DFT results

K3MnCrO8 (#160)
functional: r2SCAN shifted to the HSE06 gap
long-wavelength refractive index: 2.01
ion-clamped dielectric constant: 4.04
n at 589 nm: 2.30
optical anisotropy Δn in the long-wavelength limit: 0.096
589 nm birefringence: 0.491
lowest photon energy with direct absorption coefficient α_dir ≥ 1 μm⁻¹: 2.18 eV

Y3RhIn3Ge2 (#189)
functional: r²SCAN
free-carrier plasma energy without interband screening: 2.79 eV
minimum unscreened plasma energy over polarizations: 2.66 eV
lowest plasmon excitation energy: 13.83 eV
solar absorptance at zero transmittance: 50 %
visible transmittance T_vis at a film thickness of 10 nm: 20 %
width of the hyperbolic region: 0.00 eV